Within PBEsol, ordered Si₁.₅Ge₀.₅C (No. 44) is found to have a lattice constant a of 3.205 Å, a lattice constant b of 10.13 Å, a lattice constant c of 4.817 Å, a density of 3.841 g/cm³, a mean distance to the nearest neighbour of 1.984 Å and a shortest distance between two atoms of 1.911 Å.